{"compound": "As2TeS2", "space_group": "Pnn2", "method": "HISS", "band gap calculated with HISS [eV]": 2.13, "theoretical Eg^dir − Eg (HISS) [eV]": 0.00}
{"compound": "orthorhombic GeTe", "space_group": "Cmc2₁, orthorhombic", "method": "HSE06, on the structure from r2SCAN+D4", "high-frequency dielectric constant (HSE06)": 13.50, "expt.": "GeTe (R3m): electronic permittivity 36 (295 K)"}